Relaxed structures from a DFT study of SiH3N(CH3)2 adsorbed on Si-terminated CoSi2(111) precovered with 3.4 acac per nm²

They can include metastable forms and reference structures, such as a clean host or a free molecule. Learned potentials proposed many of the starting structures, and made any amorphous part.

A slab (C27Co48H44NO10Si97), relaxed in rev-vdW-DF2 with the first 72 atoms held:
227
Lattice="13.1029 0 0 -6.5515 11.3475 0 0 0 32.5" pbc="T T F"
Si 4.368 0 6
Si 10.919 0 6
Si 1.092 1.891 6
Si 7.643 1.891 6
Si -2.184 3.783 6
Si 4.368 3.783 6
Si 1.092 5.674 6
Si 7.643 5.674 6
Si -2.184 7.565 6
Si 4.368 7.565 6
Si -5.46 9.456 6
Si 1.092 9.456 6
Co 2.184 0 6.772
Co 8.735 0 6.772
Co -1.092 1.891 6.772
Co 5.46 1.891 6.772
Co 2.184 3.783 6.772
Co 8.735 3.783 6.772
Co -1.092 5.674 6.772
Co 5.459 5.674 6.772
Co -4.368 7.565 6.772
Co 2.184 7.565 6.772
Co -1.092 9.456 6.772
Co 5.459 9.456 6.772
Si 0 0 7.544
Si 6.551 0 7.544
Si 3.276 1.891 7.544
Si 9.827 1.891 7.544
Si 0 3.783 7.544
Si 6.551 3.783 7.544
Si -3.276 5.674 7.544
Si 3.276 5.674 7.544
Si 0 7.565 7.544
Si 6.551 7.565 7.544
Si -3.276 9.456 7.544
Si 3.276 9.456 7.544
Si 2.184 0 9.088
Si 8.735 0 9.088
Si -1.092 1.891 9.088
Si 5.46 1.891 9.088
Si 2.184 3.783 9.088
Si 8.735 3.783 9.088
Si -1.092 5.674 9.088
Si 5.459 5.674 9.088
Si -4.368 7.565 9.088
Si 2.184 7.565 9.088
Si -1.092 9.456 9.088
Si 5.459 9.456 9.088
Co 0 0 9.861
Co 6.551 0 9.861
Co 3.276 1.891 9.861
Co 9.827 1.891 9.861
Co 0 3.783 9.861
Co 6.551 3.783 9.861
Co -3.276 5.674 9.861
Co 3.276 5.674 9.861
Co 0 7.565 9.861
Co 6.551 7.565 9.861
Co -3.276 9.456 9.861
Co 3.276 9.456 9.861
Si 4.368 0 10.633
Si 10.919 0 10.633
Si 1.092 1.891 10.633
Si 7.643 1.891 10.633
Si -2.184 3.783 10.633
Si 4.368 3.783 10.633
Si 1.092 5.674 10.633
Si 7.643 5.674 10.633
Si -2.184 7.565 10.633
Si 4.368 7.565 10.633
Si -5.46 9.456 10.633
Si 1.092 9.456 10.633
Si 13.088 0 12.174
Si 3.272 1.891 12.163
Si 9.834 1.89 12.178
Si -0.002 3.78 12.183
Si 6.55 3.782 12.172
Si -3.276 5.674 12.18
Si 3.276 5.676 12.178
Si 0.011 7.564 12.183
Si 6.533 7.567 12.173
Si -3.275 9.445 12.165
Si 3.276 9.461 12.178
Si 0.018 11.331 12.17
Co 7.654 1.887 12.944
Co -2.184 3.791 12.949
Co 7.632 5.671 12.933
Co -2.173 7.569 12.936
Co 4.354 7.57 12.947
Co 1.102 9.443 12.949
Co -2.169 11.331 12.943
Co 10.924 0.004 12.961
Co 1.089 1.887 12.984
Co 4.367 3.776 12.968
Co 1.092 5.677 12.954
Co 7.629 9.449 12.967
Si 5.466 1.877 13.585
Si 2.182 3.787 13.648
Si -4.363 7.563 13.624
Si -4.359 11.335 13.559
Si 11.998 1.898 13.695
Si 8.729 3.777 13.663
Si -1.086 5.672 13.684
Si 5.45 5.682 13.67
Si 2.184 7.558 13.721
Si -1.081 9.457 13.695
Si 5.44 9.454 13.687
Si 2.181 11.343 13.681
Si -2.146 7.571 15.247
Si 10.875 0.022 15.302
Si 1.02 1.917 15.347
Si 7.632 1.917 15.289
Si 10.886 3.802 15.282
Si 4.369 3.858 15.324
Si 1.086 5.661 15.294
Si 7.626 5.719 15.253
Si 4.335 7.588 15.282
Si 1.112 9.43 15.275
Si 7.574 9.429 15.332
Si -2.178 11.323 15.28
Co 5.427 1.906 15.8
Co -4.413 11.338 15.764
Co 2.193 3.763 15.905
Co 8.697 3.831 15.941
Co -4.335 7.589 15.88
Co 8.694 0.016 15.954
Co 11.955 1.923 15.986
Co -1.099 5.679 15.976
Co 5.449 5.732 15.95
Co 2.181 7.523 16.027
Co -1.064 9.468 15.998
Co 5.389 9.469 15.967
Si 3.27 1.859 16.581
Si 6.525 3.827 16.642
Si -3.294 5.705 16.611
Si -3.263 9.469 16.612
Si 6.547 0.029 16.734
Si 9.728 1.935 16.726
Si -0.011 3.812 16.721
Si 6.62 7.548 16.714
Si -0.003 7.577 16.684
Si 6.549 11.335 16.678
Si 3.261 5.646 16.812
Si 3.156 9.486 16.784
H 11.048 0.28 18.032
H 4.629 7.928 18.024
O 3.308 1.17 18.166
O 6.243 3.26 18.267
O -3.547 9.806 18.275
O 6.322 0.503 18.389
O 0.582 4.021 18.402
O 9.484 2.091 18.542
O 6.98 7.589 18.489
O -6.211 11.324 18.473
O 3.322 5.327 18.556
O 2.871 9.473 18.622
H -1.505 5.793 18.748
C 11.319 0.753 18.977
C 4.865 8.373 18.994
H 8.279 4.738 19.28
C 0.347 4.949 19.315
C 12.635 0.521 19.358
C 10.37 1.68 19.415
C 6.815 3.221 19.446
C 6.184 8.178 19.364
C 3.404 1.092 19.462
H -1.622 8.37 19.547
C 3.783 9.107 19.49
C -3.038 9.941 19.475
C 6.686 0.73 19.624
C -1.075 5.248 19.621
H -1.663 4.323 19.7
C 2.771 5.567 19.724
H 6.7 5.327 19.797
H 2.451 2.933 19.945
H 4.216 3 19.91
C 7.409 4.496 19.931
H -3.27 7.865 19.943
H 1.005 10.163 19.877
C 1.395 5.574 19.997
C 6.897 2.013 20.142
C -2.538 8.676 20.092
C -2.98 11.191 20.091
C 3.362 2.373 20.217
H 7.669 9.341 20.332
H -1.193 5.862 20.523
H 4.584 6.419 20.511
C 0.381 10.861 20.455
C 6.88 8.622 20.607
C 0.163 0.911 20.657
H 0.368 1.997 20.663
H 9.728 3.225 20.749
H -0.571 10.349 20.664
H 1.124 0.393 20.766
C 10.257 2.266 20.788
C 3.747 5.79 20.844
H 1.11 6.068 20.93
C 3.507 9.455 20.917
H 7.737 4.437 20.979
H 3.438 10.547 21.047
H 7.379 7.758 21.077
H 7.269 2.061 21.168
H 4.173 4.824 21.168
H -2.301 8.787 21.16
H 2.532 9.029 21.204
H -2.734 11.213 21.155
H 3.394 2.216 21.303
H 11.239 2.406 21.258
H 6.21 9.091 21.334
H 9.67 1.588 21.433
H 0.866 11.109 21.409
H 12.618 0.679 21.514
H 4.267 9.051 21.594
H 3.258 6.246 21.717
H 5.507 3.477 22.98
H 5.305 1.021 23.142
H 9.397 3.194 23.543
H 7.924 4.194 23.606
H 9.2 0.748 23.733
N 7.595 2.118 23.75
Si 5.865 2.258 23.76
H 7.588 0.019 23.946
C 8.406 3.296 24.019
C 8.213 0.884 24.212
H 5.268 2.395 25.134
H 8.573 3.463 25.103
H 8.374 0.869 25.31

A slab (C25Co48H35O10Si96), relaxed in rev-vdW-DF2 with the first 72 atoms held:
214
Lattice="13.1029 0 0 -6.5515 11.3475 0 0 0 32.5" pbc="T T F"
Si 4.368 0 6
Si 10.919 0 6
Si 1.092 1.891 6
Si 7.643 1.891 6
Si -2.184 3.783 6
Si 4.368 3.783 6
Si 1.092 5.674 6
Si 7.643 5.674 6
Si -2.184 7.565 6
Si 4.368 7.565 6
Si -5.46 9.456 6
Si 1.092 9.456 6
Co 2.184 0 6.772
Co 8.735 0 6.772
Co -1.092 1.891 6.772
Co 5.46 1.891 6.772
Co 2.184 3.783 6.772
Co 8.735 3.783 6.772
Co -1.092 5.674 6.772
Co 5.459 5.674 6.772
Co -4.368 7.565 6.772
Co 2.184 7.565 6.772
Co -1.092 9.456 6.772
Co 5.459 9.456 6.772
Si 0 0 7.544
Si 6.551 0 7.544
Si 3.276 1.891 7.544
Si 9.827 1.891 7.544
Si 0 3.783 7.544
Si 6.551 3.783 7.544
Si -3.276 5.674 7.544
Si 3.276 5.674 7.544
Si 0 7.565 7.544
Si 6.551 7.565 7.544
Si -3.276 9.456 7.544
Si 3.276 9.456 7.544
Si 2.184 0 9.088
Si 8.735 0 9.088
Si -1.092 1.891 9.088
Si 5.46 1.891 9.088
Si 2.184 3.783 9.088
Si 8.735 3.783 9.088
Si -1.092 5.674 9.088
Si 5.459 5.674 9.088
Si -4.368 7.565 9.088
Si 2.184 7.565 9.088
Si -1.092 9.456 9.088
Si 5.459 9.456 9.088
Co 0 0 9.861
Co 6.551 0 9.861
Co 3.276 1.891 9.861
Co 9.827 1.891 9.861
Co 0 3.783 9.861
Co 6.551 3.783 9.861
Co -3.276 5.674 9.861
Co 3.276 5.674 9.861
Co 0 7.565 9.861
Co 6.551 7.565 9.861
Co -3.276 9.456 9.861
Co 3.276 9.456 9.861
Si 4.368 0 10.633
Si 10.919 0 10.633
Si 1.092 1.891 10.633
Si 7.643 1.891 10.633
Si -2.184 3.783 10.633
Si 4.368 3.783 10.633
Si 1.092 5.674 10.633
Si 7.643 5.674 10.633
Si -2.184 7.565 10.633
Si 4.368 7.565 10.633
Si -5.46 9.456 10.633
Si 1.092 9.456 10.633
Si 3.275 1.879 12.121
Si 9.857 1.875 12.146
Si 6.564 3.763 12.132
Si 3.271 5.663 12.149
Si 6.53 7.538 12.142
Si -3.266 9.428 12.129
Si 0.026 11.341 12.129
Si 6.544 11.322 12.133
Si 0.014 3.774 12.151
Si -3.256 5.646 12.153
Si 0.034 7.537 12.161
Si 3.289 9.429 12.152
Co 1.111 9.443 12.946
Co 1.101 1.854 13.01
Co 7.685 1.866 13.011
Co 4.382 3.743 13.002
Co 7.648 5.639 12.999
Co -2.15 7.537 12.967
Co 7.645 9.403 12.993
Co -2.154 11.304 12.953
Co 4.39 11.316 13.044
Co -2.156 3.764 13.056
Co 1.115 5.659 13.071
Co 4.351 7.532 13.064
Si -4.352 11.31 13.446
Si 5.48 1.862 13.472
Si 2.194 3.759 13.539
Si 5.451 5.657 13.55
Si -4.346 7.546 13.504
Si -1.066 9.455 13.544
Si -1.084 1.881 13.572
Si 8.747 3.775 13.556
Si -1.078 5.677 13.603
Si 5.454 9.433 13.568
Si 2.193 11.33 13.557
Si 2.162 7.6 13.664
Si 3.988 0.608 15.186
Si 7.24 2.537 15.237
Si 7.256 6.35 15.218
Si -2.516 8.21 15.202
Si 0.774 10.038 15.239
Si 7.249 10.101 15.242
Si 10.541 0.663 15.288
Si 0.696 2.546 15.268
Si 3.999 4.436 15.265
Si 10.524 4.438 15.292
Si 0.735 6.296 15.326
Si 3.989 8.208 15.341
Co 1.782 0.664 15.494
Co 5.038 2.526 15.537
Co -4.715 8.25 15.62
Co 8.34 0.668 15.692
Co -1.482 2.579 15.723
Co 1.828 4.404 15.67
Co 8.311 4.467 15.691
Co 5.081 6.328 15.71
Co -1.433 10.118 15.724
Co 5.062 10.129 15.702
Co -1.473 6.329 15.786
Co 1.828 8.168 15.919
Si 2.906 2.48 16.509
Si 6.136 4.403 16.524
Si 9.425 6.35 16.468
Si -3.654 10.145 16.483
Si -0.307 0.638 16.554
Si 6.157 0.7 16.586
Si 9.375 2.586 16.578
Si -0.343 4.441 16.619
Si -0.369 8.22 16.578
Si 6.245 8.197 16.558
Si 2.899 6.24 16.701
Si 2.836 10.156 16.659
H 10.747 0.989 17.873
H 4.272 8.583 17.924
O 2.988 1.895 18.125
O 5.938 3.812 18.148
O -3.887 10.5 18.151
O 0.001 0.591 18.341
O 6.072 0.983 18.29
O 0.165 4.641 18.319
O 6.602 8.141 18.313
O 9.188 2.788 18.371
O 2.991 5.983 18.441
O 2.629 10.259 18.471
H -1.941 6.426 18.641
C 11.007 1.439 18.829
C 4.548 9.034 18.878
C 12.306 1.153 19.227
H 7.9 5.378 19.2
C -0.044 5.629 19.176
C 5.858 8.744 19.229
C 10.07 2.371 19.256
C 6.511 3.783 19.325
H -1.906 9.034 19.332
C 3.549 9.885 19.343
C -3.338 10.594 19.334
C 3.116 1.751 19.409
C 6.413 1.274 19.516
C -1.458 5.944 19.517
C 2.4 6.235 19.588
H -2.023 5.019 19.693
H 6.287 5.871 19.713
H -3.545 8.503 19.732
C 7.04 5.078 19.837
C 1.018 6.259 19.832
H 3.954 3.634 19.917
C -2.817 9.313 19.899
H 0.686 10.692 19.869
C 3.283 0.477 19.989
C 6.612 2.572 20.013
H 2.19 3.575 20.001
C 3.105 2.999 20.221
H 7.252 9.957 20.289
C 6.621 0.085 20.402
H -1.539 6.613 20.384
H 4.168 7.143 20.409
C -0.168 1.508 20.535
C 6.602 9.084 20.476
H 0.779 0.966 20.648
H 0.065 2.589 20.554
C 9.96 2.963 20.627
H 9.404 3.906 20.594
H -0.899 10.955 20.61
H 9.471 0.023 20.745
C 3.345 6.487 20.727
H 0.733 6.789 20.746
H 7.262 8.243 20.74
C 3.347 10.361 20.743
H 7.361 5.02 20.886
H 3.551 0.464 21.048
H 6.958 2.631 21.046
H -2.564 9.386 20.966
H 10.948 3.137 21.073
H 3.795 5.536 21.059
H 9.417 2.274 21.296
H 3.169 2.796 21.299
H 5.944 9.299 21.326
H 2.636 9.691 21.261
H 4.282 10.36 21.315
H 7.089 0.355 21.358
H 12.273 1.288 21.384
H 2.826 6.928 21.59
